Calculated properties

Formula	Space group	System	Method	Result
In3AlN4	Pm	-1.5% biaxial strain in the (100) plane	r2SCAN meta-GGA	electron effective mass 0.11 m_0
Sn5GeSi10	P2	+2% biaxial strain in the (100) plane, other dimensions held	GFN1-xTB (tight binding)	E_strain 9.088 meV atom⁻¹; ⟨σ∥⟩ (tension positive) 2.882 GPa